O vacancy with added N near the amorphous SiO$_2$/amorphous InGaZnO$_4$ interface, 1.3 Å into the amorphous InGaZnO4 from interface 1 by TASK (remark: one site in one model; the glass itself may hold the carrier; the passivant doesn't stay bonded at the defect; includes a wider rearrangement of the stack; the same calculation in HSE06 missed its lab check) => transition level above valence band of amorphous InGaZnO4 (+3/0) 0.75 eV